SrLaRh2Al4 (Amm2) was studied in r2SCAN meta-GGA, where its average partial charge on strontium by Bader partitioning equals 1.31 e, its average partial charge on lanthanum by Bader partitioning equals 1.38 e, its average partial charge on rhodium by Bader partitioning equals -3.39 e and its average partial charge on aluminum by Bader partitioning equals 1.02 e.
Within r²SCAN+rVV10, H2HoI4La (P-6m2, No. 187) is found to have a me* (DOS) of 2.7 m_e, an effective density of states for electrons at T = 300 K of 1.1e+20 cm⁻³, an energy difference between the first and second conduction bands of 0.41 eV, a hole mass of 2.2 m_e, a density-of-states mass md* for holes of 4.8 m_e and a NV (300 K) of 2.6e+20 cm⁻³.
Within r2SCAN meta-GGA, CeMgN3Tc (P2_1/m, No. 11) is found to have an electron occupation of the 2p subshell per nitrogen atom of 4.1 and a centre of gravity of the occupied N 2p states with respect to the top of the valence band of -3.63 eV.
ClIZn (Cmmm, No. 65) was studied in r²SCAN with spin–orbit coupling, where its r2SCAN band gap with spin-orbit coupling equals 3.46 eV.